layered hexagonal (held flat) AlN with Y on 25% of the cation sites, with the dopants confined to every second basal plane, stress-free, Al36Y12N48 cell by r²SCAN+rVV10 => mean q_B(Al) 2.49 e, mean q_B(Y) 1.99 e, mean q_B(N) -2.37 e
a-Ga-Zn-O (cation ratio Ga:Zn = 1:2), O atom (bonded to 1 Ga and 2 Zn; 3.40 Å from the defect) at interstitial H (charge +1; as a hydroxyl; nearest metals Ga at 2.5 Å, Zn at 2.5 Å, Zn at 2.8 Å, Ga at 3.0 Å and Zn at 3.3 Å) by DFT-r2SCAN (remark: not checked against measurements; a learned potential made the glass; includes a lasting rearrangement of the glass; without the cell's charged background, about 0.2 eV higher per unit of positive charge; with the core hole its sign may differ) => initial-state O 1s core-level binding energy shift relative to the O average in the defect-free film -0.40 eV, O 1s binding energy shift in the initial-state approximation, relative to the same atom without the defect 0.17 eV
divanadium nitride (V2N) [P-31m], sodium diffusing by the vacancy mechanism, substituting for V, as a complex with a vacant V site by optB86b-vdW on r²SCAN geometries (remark: not checked against measurements) => E_b(solute–vacancy), with E_b > 0 for attraction 0.88 eV
a-Ga-Zn-O (cation ratio Ga:Zn = 1:5), O atom (bonded to 3 Zn; to 1 Ga and 3 Zn without the defect; 3.71 Å from the defect) at interstitial H (charge +1; as a hydroxyl; nearest metals Zn at 2.6 Å, Zn at 2.6 Å, Zn at 2.7 Å, Zn at 3.1 Å and Ga at 3.4 Å) by HSE06 on r²SCAN geometries (remark: such values missed their lab check; a learned potential made the glass; includes a lasting rearrangement of the glass) => C_Q (e²qQ/h) of ¹⁷O 5.13 MHz
C [Fd-3m], Mg on C's site next to interstitial C, charge -1, C1 but nearly Cs symmetry, local vibrational mode: the highest of 2 found about its light atoms, mostly of atoms other than the defect's C by DFT-r2SCAN => harmonic wavenumber 1888 cm-1
gas-phase dissociative ionization e⁻ + SnCl3(OMe) → SnCl3⁺ + OCH3 + 2 e⁻ by CCSD(T)//ωB97X-D3(BJ) (remark: not checked against measurements) => thermochemical threshold E_th(0 K) 11.86 eV
clean (110) surface of GaSb, etch step (*Br)(*SbH)GaBr2 → the surface without it + GaBr3(g) (GaBr3 leaving; once the site has reacted with 3 HBr), in-plane supercell area: 1.58 nm2 by rev-vdW-DF2//r²SCAN+rVV10 (remark: not checked against measurements; no saddle was found) => energy barrier 1.28 eV
tetragonal STO, Tc_Ti center, spin-polarized, total moment 0 μB at charge state +3 and 1 μB at charge state +2 by HISS (remark: depends on the cell's size; may include a distortion of the host itself; such values missed their lab check) => relaxation energy in charge state +3, from the equilibrium geometry of charge state +2 0.99 eV, electron–phonon coupling strength (Huang–Rhys factor) in charge state +3, from the geometry of charge state +2 20, effective phonon energy ħΩ in charge state +3, along the +3/+2 configuration coordinate 40 meV, relaxation energy in charge state +2, from the equilibrium geometry of charge state +3 1.00 eV, electron–phonon coupling strength (Huang–Rhys factor) in charge state +2, from the geometry of charge state +3 21, effective phonon energy ħΩ in charge state +2, along the +3/+2 configuration coordinate 40 meV
HCOOH* → CHOH* + O* on Ru(0001) with 1.9 chd per nm², 1.59 nm² cell, chd: 1,3-cyclohexadiene by harmonic transition-state theory on r²SCAN+rVV10//rev-vdW-DF2 (remark: the same calculation in rev-vdW-DF2 missed its lab check on clean surfaces' barriers; an adsorbed state may be short-lived) => base-10 logarithm of the per-site reverse rate constant in s⁻¹ at 300 °C and unit coverages -0.1
reaction Ni(cyclo[C(CHCH3)CHCHCHCH])(EtCp)* → Ni(EtCp)* + cyclo[C(CHCH3)CHCHCHCH]* on Ni-terminated δ-Ni2Si(100) (axes b < a < c) by harmonic transition-state theory on optB88-vdW//rev-vdW-DF2 (remark: the same calculation in rev-vdW-DF2 missed its lab check on barriers; an adsorbate's ring lies on the surface, and has nearly left its metal; the saddle has no imaginary mode on a rigid slab; the barrier may be too low, as DFT didn't follow the whole path) => log10 of the rate constant of the forward reaction in s⁻¹ at 200 °C 7.0, log10 of the rate constant of the forward reaction in s⁻¹ at 300 °C 8.0, log10 of the rate constant of the forward reaction in s⁻¹ at 400 °C 8.7
hydroxylated (001)-oriented monoclinic HfO2 surface with 7.6 × 10¹⁴ bridging OH/cm², band of the O-H stretch of weakly hydrogen-bonded OH bonded to two Hf (one mode per cell) at the reacting site before the step O-H* + O-HfCl3* → (O)2HfCl2* + HCl (earlier: HfCl4 binds at O-H and loses Cl as HCl; one surface proton had also moved), slab model with a cell area of 1.1 nm² by r²SCAN+rVV10 (remark: not checked against measurements) => infrared band strength per cell for out-of-plane polarisation 39 km/mol
amorphous InGaZnO4 capped with amorphous HfO2, O vacancy (charge 0; 2.4 Å into the amorphous InGaZnO4 from the interface; nearest its centre are In at 1.8 Å, In at 2.4 Å and O at 2.5 Å) in a stack by PBEsol on HSE06 geometries (remark: atoms' shifts narrowly missed their lab check; one small model of the interface; includes a wider rearrangement of the stack; atoms move off their sites) => defect-induced initial-state O 1s binding-energy shift for one atom 3.2 Å from the defect center (lower-valued of 2 site types at that distance) -0.29 eV, initial-state ΔBE(O 1s) due to the defect (single atom, higher ΔBE of 2 site types 3.2 Å from defect center) -0.19 eV, defect-induced initial-state ΔE_B(Ga 2p) for one atom at a distance of 3.2 Å from the defect center 0.18 eV, defect-induced initial-state O 1s binding-energy shift for one atom 3.4 Å from the defect center (lower-valued of 2 site types at that distance) -0.54 eV, initial-state ΔBE(O 1s) due to the defect (single atom, higher ΔBE of 2 site types 3.4 Å from defect center) -0.22 eV, defect-induced initial-state O 1s binding-energy shift for one atom 3.5 Å from the defect center (lower-valued of 2 site types at that distance) -0.47 eV